PbSn₃Se₄ (Cmmm, #65) by LDA (remark: doubtful: it includes the strain energy of another functional's geometry) -> formation energy -0.4 eV per atom
Cs₂GeCl₂Br₂ (I4/mmm, #139) by SevenNet-0 (machine-learned potential) -> formation energy -1.5 eV per atom
ordered In₀.₇₅Al₀.₂₅As (R3m, #160) by PBEsol -> formation energy -0.2 eV per atom
AgIn2AlF6 (Fm-3m) by PBEsol -> formation energy -2.2 eV per atom
SrSnZnSb₂ (Cmc2₁, #36) by r2SCAN (remark: doubtful: it relaxed to a cell whose proportions differ from the given one's by over 8%) -> formation energy -0.5 eV per atom
ordered PbSi₀.₅Ge₀.₅C (P3m1, #156) by r²SCAN+rVV10 (remark: doubtful: it includes the strain energy of another functional's geometry) -> formation energy 0.8 eV per atom
Mg₅TiAl₂ (C222, #21) by PBEsol -> formation energy 0.0 eV per atom
Ag₂HfBr₆ (P-31m, #162) by rVV10 -> formation energy -1.2 eV per atom
AgTaW₂Mo₄ (P4/mmm, #123) by rSCAN (remark: doubtful: it includes the strain energy of another functional's geometry) -> formation energy 0.2 eV per atom
SnInBiSe (P3m1, #156) by PET-OMAD-S+D3(BJ) (machine-learned potential) -> formation energy -0.1 eV per atom
GaB₃Sb₃As (Pmm2, #25) by PET-MAD-S 1.6 (machine-learned potential) -> formation energy 0.2 eV per atom
Tl3BiS4 (I4/mmm) by LDA -> formation energy -0.4 eV per atom
LiAg₃I₄ (I-42m, #121) by r²SCAN+rVV10 -> formation energy -0.7 eV per atom
zinc metagermanate (Amm2, #38) by HSE06 -> formation energy -1.7 eV per atom
MgGa2Zn2 (I4/mmm) by PBEsol -> formation energy 0.0 eV per atom
Pb2ZnO2Cl2 (C2/m) by r2SCAN (remark: doubtful: it includes the strain energy of another functional's geometry) -> formation energy -1.5 eV per atom